DFT results

At the HSE06 level, SrScCuTe3 (space group P21/m) (remark: doubtful: it includes the strain energy of another functional's geometry) shows a formation energy of -1.33 eV per atom.